Compound; Symmetry; Case; Method; Surface energy σ [J/m²]
orthorhombic Al4GaP5; #44; (100) face, Al4GaP5-terminated, with Al4GaP5 beneath; r²SCAN; 1.02